First-principles data

| Formula | Symmetry | Case | Method | Crystal density [g/cm³] | Mean NN distance [angstrom] | a-axis length [angstrom] | Unit cell dimension b [angstrom] | c [angstrom] | Average bond length from Pd to its 8 closest atoms [angstrom] |
|---|---|---|---|---|---|---|---|---|---|
| Zr2PdPtCu2In2 | Pmmm, No. 47 | 2 + 2 superlattice | r²SCAN | 10.10 | 2.802 | 4.552 | 4.552 | 13.35 | 2.816 |